DFT results

Cr$_{7}$V (P4/mmm) by GGA-PBEsol (remark: without LO-TO splitting) -> top zone-centre optical mode 355 cm⁻¹
BaCuGa2 (Cmcm) by PET-OMAD-S (machine-learned potential) (remark: without LO-TO splitting) -> top zone-centre optical mode 195 cm⁻¹
NSc$_{4}$Si$_{2}$ (I4/mmm) by PET-OMat-S (machine-learned potential) (remark: without LO-TO splitting) -> top zone-centre optical mode 587 cm⁻¹
Cu$_{2}$Se$_{2}$SiTe$_{2}$Zn (C2) by r²SCAN (remark: without LO-TO splitting) -> top zone-centre optical mode 379 cm⁻¹
Br$_{4}$CaRb$_{2}$ (I4/mmm) by PET-OMat-S (machine-learned potential) (remark: without LO-TO splitting) -> top zone-centre optical mode 208 cm⁻¹
C$_{4}$Hf$_{3}$Mo (I4/mmm) by PET-OMAD-S (machine-learned potential) (remark: without LO-TO splitting) -> top zone-centre optical mode 652 cm⁻¹
Cd$_{2}$S$_{2}$SeZn (P3m1) by DFT-LDA (remark: without LO-TO splitting) -> top zone-centre optical mode 318 cm⁻¹
SSe$_{9}$Ti$_{5}$ (P3m1) by rVV10 (remark: without LO-TO splitting) -> top zone-centre optical mode 326 cm⁻¹